Calculations on Co1 Ta2 V3 [R-3m] with r2SCAN+rVV10 yield a density of states within about 0.4 eV of the Fermi level of 1.025 states/eV per atom.
With GGA-PBEsol, we obtain for the silicon-I (3 1 1) surface (9.8 Å film, hydrogen-capped) a surface energy relative to the bulk and H2 molecules of 0.383 J/m².
Calculations on ScHfRuCo [F-43m] with HISS+SOC yield a density of states within about 0.2 eV of the Fermi level of 0.132 states/eV per atom.
Calculations on CrFe3Co4 [Fmm2] with MEAM (force field) yield a bulk modulus of 211 GPa.